Calculated properties

LDA predicts that tetragonal MoB has an average DOS within approximately ±0.2 eV of the Fermi level of 0.321 states/eV per atom. LDA gives CdTiO2Te in P4/mmm an average DOS within approximately ±0.2 eV of the Fermi level of 0.224 states/eV per atom. RPBE gives tetragonal In in I4/mmm, No. 139 (external pressure of 3 GPa) an average DOS within approximately ±0.2 eV of the Fermi level of 0.449 states/eV per atom and a mean Fermi velocity ⟨vF⟩ of 14.89 10⁵ m/s. PBEsol gives ZrTiN2 in P-6m2 an average DOS within approximately ±0.2 eV of the Fermi level of 0.287 states/eV per atom and a mean Fermi velocity ⟨vF⟩ of 4.145 10⁵ m/s.